According to PET-OMat-S (machine-learned potential), trigonal ordered Sn$_{0.25}$Ge$_{0.125}$Si$_{0.625}$ [P3m1, trigonal] (biaxially strained by +0.8% in the (0001) plane) has a min. optical phonon freq. at Γ (imag. as negative) of 45.21 1/cm.
At the PBEsol level, rhombohedral BaLa$_{2}$Ni [R3m, rhombohedral] shows a min. optical phonon freq. at Γ (imag. as negative) of 28.92 1/cm.
At the HSE06 level, Ru4Zn3NiP4 [P-43m] shows a min. optical phonon freq. at Γ (imag. as negative) of 72.58 1/cm.
According to r²SCAN, monoclinic LaRb$_{2}$S$_{4}$Sc [P2/m, monoclinic] has a min. optical phonon freq. at Γ (imag. as negative) of 59.36 1/cm, a direction-averaged optical dielectric constant of 4.712 and a static refractive index n(0) averaged over directions of 2.171.
According to r²SCAN+D3(BJ), HfTeHBr [R3m] has a min. optical phonon freq. at Γ (imag. as negative) of 107.9 1/cm.
According to SevenNet-l3i5+D3(BJ) (machine-learned potential), trigonal F$_{2}$O$_{6}$P$_{2}$Ti [P$\bar{3}$m1, trigonal] (+1.5% biaxial strain in (0001), no Poisson relaxation) has a min. optical phonon freq. at Γ (imag. as negative) of 47.70 1/cm.
At the PBEsol level, HfMo3C2N2 [P3m1] shows a min. optical phonon freq. at Γ (imag. as negative) of 110.4 1/cm.
According to r²SCAN+D3(BJ), Ba3MoO6 [C2/m] (-1% biaxial strain in the (010) plane) has a min. optical phonon freq. at Γ (imag. as negative) of 52.61 1/cm, a direction-averaged optical dielectric constant of 4.504 and a static refractive index n(0) averaged over directions of 2.122.
At the PET-OMat-S (machine-learned potential) level, HfZrCu [P4/mmm] shows a min. optical phonon freq. at Γ (imag. as negative) of 62.14 1/cm.
At the PBEsol level, hexagonal Al$_{3}$CuGe$_{2}$Y$_{3}$ [P$\bar{6}$2m, hexagonal] shows a min. optical phonon freq. at Γ (imag. as negative) of 110.8 1/cm, a phonon resistivity ρ$_{ph}$ perpendicular to c at T = 300 K of 35.08 micro-ohm cm, a phonon-limited electrical resistivity ρ$_{c}$ at 300 K of 47.31 micro-ohm cm, an electron-phonon coupling constant λ of 0.397 and an electronic mean free path at T = 300 K of 5.702 nm.
At the PET-MAD-S 1.6 (machine-learned potential) level, rhombohedral F$_{6}$InZn [R$\bar{3}$, rhombohedral] (strained +1.8% in shear between [0001] and [1$\bar{1}$00]) shows a min. optical phonon freq. at Γ (imag. as negative) of 124.2 1/cm.
At the EAM (force field) level, tetragonal CuMoNiTi$_{3}$ [I4/mmm, tetragonal] (biaxially strained by +1% in the (110) plane) shows a min. optical phonon freq. at Γ (imag. as negative) of 76.31 1/cm.
According to r²SCAN, orthorhombic Cr$_{2}$MgO$_{5}$ [Cmcm, orthorhombic] has a min. optical phonon freq. at Γ (imag. as negative) of 93.44 1/cm.
According to r²SCAN, CaGeTe2 [R-3m] (at 2 GPa) has a min. optical phonon freq. at Γ (imag. as negative) of 61.97 1/cm, a direction-averaged optical dielectric constant of 12.24 and a static refractive index n(0) averaged over directions of 3.499.
At the PET-OMat-S (machine-learned potential) level, monoclinic AsGaNa [C2/m, monoclinic] shows a min. optical phonon freq. at Γ (imag. as negative) of 79.14 1/cm.
According to PET-OMAD-S (machine-learned potential), orthorhombic CdPbSe$_{2}$ [Pmc2$_{1}$, orthorhombic] has a min. optical phonon freq. at Γ (imag. as negative) of 14.24 1/cm.
In the lab, AgAlS2 (chalcopyrite, I-42d) at ambient pressure shows a refractive index of 2.3. At the r²SCAN+D3(BJ)-ATM level, tetragonal silver aluminium sulfide [P$\bar{4}$m2, tetragonal] (at a pressure of 0.5 GPa) shows a min. optical phonon freq. at Γ (imag. as negative) of 63.57 1/cm, a direction-averaged optical dielectric constant of 5.298, a static refractive index n(0) averaged over directions of 2.302 and a birefringence Δn (n$_{e}$ − n$_{o}$) of 0.139.
At the r²SCAN level, monoclinic ordered MgScMo$_{0.5}$W$_{0.5}$O$_{4}$ [C2/m, monoclinic] (uniaxial strain ε = +0.75% along [010]) (remark: not the ground state) shows a min. optical phonon freq. at Γ (imag. as negative) of -267.6 1/cm.
At the r²SCAN+D3(BJ) level, trigonal PtS$_{2}$Se$_{2}$Sn [P$\bar{3}$m1, trigonal] (biaxially strained by -1% in the (0001) plane) shows a min. optical phonon freq. at Γ (imag. as negative) of 24.49 1/cm.
At the r²SCAN level, Fe2Pt3 [I4/mmm] shows a min. optical phonon freq. at Γ (imag. as negative) of 66.50 1/cm.
According to r²SCAN, tetragonal C$_{3}$GeSi$_{4}$ [I$\bar{4}$2m, tetragonal] (at a pressure of 5 GPa) has a min. optical phonon freq. at Γ (imag. as negative) of 225.5 1/cm.
At the PBEsol level, rhombohedral AuInSe$_{2}$ [R$\bar{3}$m, rhombohedral] shows a min. optical phonon freq. at Γ (imag. as negative) of 49.94 1/cm.
At the GFN1-xTB (tight binding) level, ZrTi2Se6 [R-3] (+1.5% biaxial strain in the (0001) plane) (remark: doubtful: it relaxed to a cell whose proportions differ from the given one's by over 8%) shows a min. optical phonon freq. at Γ (imag. as negative) of 76.37 1/cm.
At the PBEsol level, TaNbRu [I4mm] shows a min. optical phonon freq. at Γ (imag. as negative) of 140.3 1/cm.